| Crystal | Space group | Case | Method | Result | experiment |
|---|---|---|---|---|---|
| scheelite-type HfO4Si | I4_1/a | - | HSE06 | calculated least direct gap 6.90 eV | - |
| tetragonal CuKNa2O2 | I4mm | - | r2SCAN+rVV10 | formation energy -1.25 eV/atom | - |
| η2-AlCu | - | - | r²SCAN | formation energy -0.24 eV/atom | formation enthalpy -9.5 kcal/mol (298 K) |
| BaNH | P4/nmm | - | r2SCAN+rVV10 | net magnetic moment 0.00 μB/atom | - |
| monoclinic Mo7N12W | Cm | - | r²SCAN | volume 10.0 Å³/atom | - |
| HfGeN2 | R3m | - | r2SCAN+rVV10 | volume 14.1 Å³/atom | - |
| Ag2TeCl6 | P-31m | - | r2SCAN+rVV10 | density 4.16 g/cm³; energy above competing phases 21 meV/atom; cohesive energy 2.58 eV/atom | - |
| CaZn3C2O8 | P21/m | - | r²SCAN | volume 10.2 Å³/atom | - |
| tetragonal CuHf2Sb3 | P-4m2 | - | r²SCAN | formation energy -0.40 eV/atom | - |
| Na9(N3)Cl8 | C2/m | - | r²SCAN | density 2.13 g/cm³; energy above competing phases 27 meV/atom; cohesive energy 3.40 eV/atom | - |
| junction in Si obtained by diffusing As from a 20 nm surface layer at 1×10²¹ cm⁻³ into a substrate with 1×10¹⁸ cm⁻³ In for 0.062 s at 1150 °C with 3 times as many interstitials | - | - | r2SCAN solubility by mass action in a pair-diffusion simulation | active dopant at the surface 16.6 10¹⁹ cm⁻³ | - |
| tetragonal HfPd2 | I4/mmm | (101) slab | r²SCAN | surface energy 2.00 J/m2 | - |